Computed values

r2SCAN run on TmCu4Be [R3m] finished: mass density = 9.09 g/cm3, signed distance to the hull of all other phases (positive above) = 15 meV per atom, total density of states (TDOS) at EF = 0.39 per eV per atom
r²SCAN+rVV10 run on Ag16Sn7TaTe8S16 [P1] finished: mass density = 5.67 g/cm3, signed distance to the hull of all other phases (positive above) = 97 meV per atom, E_coh = 3.43 eV per atom, total density of states (TDOS) at EF = 0.00 per eV per atom
r²SCAN+U run on Sr3MnTiO7 [Cmcm] finished: mass density = 5.30 g/cm3, signed distance to the hull of all other phases (positive above) = -7 meV per atom
r2SCAN run on TiMoN2 [Pmmn] finished: mass density = 7.39 g/cm3, signed distance to the hull of all other phases (positive above) = 51 meV per atom, E_coh = 6.16 eV per atom, total density of states (TDOS) at EF = 0.17 per eV per atom
r2SCAN run on RbNb6S8 [P-3] finished: mass density = 5.35 g/cm3, signed distance to the hull of all other phases (positive above) = -67 meV per atom, E_coh = 5.56 eV per atom, total density of states (TDOS) at EF = 0.14 per eV per atom
r2SCAN run on Sc4HfN4 [C2/m] finished: mass density = 5.96 g/cm3, signed distance to the hull of all other phases (positive above) = 19 meV per atom, E_coh = 6.56 eV per atom, total density of states (TDOS) at EF = 0.25 per eV per atom
r2SCAN run on RbAgZrS3 [Cmcm] finished: mass density = 4.35 g/cm3, signed distance to the hull of all other phases (positive above) = 37 meV per atom, E_coh = 4.38 eV per atom
PBEsol run on Ti3Se4 [P63/m] finished: mass density = 5.25 g/cm3, signed distance to the hull of all other phases (positive above) = -36 meV per atom, total density of states (TDOS) at EF = 0.29 per eV per atom
r²SCANh run on Au2Bi3 [P63/mmc] finished: mass density = 12.44 g/cm3, signed distance to the hull of all other phases (positive above) = 33 meV per atom
PBEsol run on C15 ZrW2 finished: mass density = 13.99 g/cm3, signed distance to the hull of all other phases (positive above) = -134 meV per atom, total density of states (TDOS) at EF = 0.43 per eV per atom [measured: density = 14.31 g/cm³ (Cu2Mg type)]
r²SCAN+rVV10 run on ordered In0.25Ga0.75Te [P63mc] finished: mass density = 5.47 g/cm3, signed distance to the hull of all other phases (positive above) = 17 meV per atom, E_coh = 3.12 eV per atom
r²SCAN+rVV10 run on Ba2CdS3 [Pnma] finished: mass density = 4.80 g/cm3, signed distance to the hull of all other phases (positive above) = -28 meV per atom, E_coh = 4.44 eV per atom
r2SCAN run on TmV3O9 [C2/c] finished: mass density = 3.34 g/cm3, signed distance to the hull of all other phases (positive above) = 29 meV per atom
r2SCAN run on Zr31GeN32 [Pm-3m] finished: mass density = 7.20 g/cm3, signed distance to the hull of all other phases (positive above) = 59 meV per atom, E_coh = 7.06 eV per atom, total density of states (TDOS) at EF = 0.30 per eV per atom
r2SCAN run on zircon ThGeO4 finished: mass density = 7.09 g/cm3, signed distance to the hull of all other phases (positive above) = -9 meV per atom, E_coh = 6.55 eV per atom [measured: density = 7.08 g/cm³ (zircon (β), directly measured density)]
r²SCAN+U run on Ho8Cr7O28(NO4) [I222] finished: mass density = 6.03 g/cm3, signed distance to the hull of all other phases (positive above) = 41 meV per atom
r²SCAN+rVV10 run on Tl5Ag3(P2S6)2 [C2/c] finished: mass density = 5.37 g/cm3, signed distance to the hull of all other phases (positive above) = -1 meV per atom, E_coh = 3.44 eV per atom
HSE06 run on Pr2Si2O7 [P21/c] finished: mass density = 4.80 g/cm3, signed distance to the hull of all other phases (positive above) = -38 meV per atom [measured: density = 4.9 g/cm³ (type G (pseudo-orthorhombic, P21/n), powder, X-ray density)]
r2SCAN run on La2SbH3 [P-3m1] finished: mass density = 6.01 g/cm3, signed distance to the hull of all other phases (positive above) = 20 meV per atom, E_coh = 3.85 eV per atom
r2SCAN run on chalcopyrite CuGaS2 [I-42d] finished: mass density = 4.41 g/cm3, signed distance to the hull of all other phases (positive above) = -69 meV per atom, E_coh = 3.86 eV per atom [measured: density = 4.369 g/cm³ (single crystal)]
r2SCAN run on Sr2CaIrO6 [P21/c] finished: mass density = 6.07 g/cm3, signed distance to the hull of all other phases (positive above) = -42 meV per atom, E_coh = 5.35 eV per atom
r²SCAN+U run on Gd4Mo4O11 [Pbam] finished: mass density = 7.65 g/cm3, signed distance to the hull of all other phases (positive above) = 112 meV per atom
r²SCAN+rVV10 run on Ba2Mg17 [R-3m] finished: mass density = 2.27 g/cm3, signed distance to the hull of all other phases (positive above) = -13 meV per atom, E_coh = 1.93 eV per atom, total density of states (TDOS) at EF = 0.51 per eV per atom
r2SCAN run on VSi31O64 [C2] finished: mass density = 2.33 g/cm3, signed distance to the hull of all other phases (positive above) = 17 meV per atom, E_coh = 6.44 eV per atom
r²SCAN+U run on GdCuW2O8 [P-1] finished: mass density = 7.86 g/cm3, signed distance to the hull of all other phases (positive above) = 11 meV per atom
r²SCAN+rVV10 run on Hg2Sb2O7 [Fd-3m] finished: mass density = 9.03 g/cm3, signed distance to the hull of all other phases (positive above) = -70 meV per atom, E_coh = 3.71 eV per atom
r2SCAN run on CaAg4Al2 [I4/mmm] finished: mass density = 6.72 g/cm3, signed distance to the hull of all other phases (positive above) = 14 meV per atom, total density of states (TDOS) at EF = 0.29 per eV per atom
r2SCAN run on Ta6V3Ni3C2 [Imm2] finished: mass density = 12.65 g/cm3, signed distance to the hull of all other phases (positive above) = -3 meV per atom, E_coh = 6.93 eV per atom, total density of states (TDOS) at EF = 0.71 per eV per atom
r²SCAN+rVV10 run on Sr5Cr5O14 [R-3m] finished: mass density = 5.15 g/cm3, signed distance to the hull of all other phases (positive above) = 6 meV per atom, E_coh = 5.62 eV per atom, total density of states (TDOS) at EF = 0.41 per eV per atom
r²SCAN+rVV10 run on Sc10In3Te3 [P-62m] finished: mass density = 5.33 g/cm3, signed distance to the hull of all other phases (positive above) = 30 meV per atom, E_coh = 4.35 eV per atom, total density of states (TDOS) at EF = 0.49 per eV per atom
r²SCAN+rVV10 run on KPtSb2 [Cmcm] finished: mass density = 7.30 g/cm3, signed distance to the hull of all other phases (positive above) = 64 meV per atom, E_coh = 3.64 eV per atom, total density of states (TDOS) at EF = 0.35 per eV per atom
r²SCAN+rVV10 run on La16Pd15AuSb32 [I-42m] finished: mass density = 8.01 g/cm3, signed distance to the hull of all other phases (positive above) = 14 meV per atom, E_coh = 4.54 eV per atom, total density of states (TDOS) at EF = 0.61 per eV per atom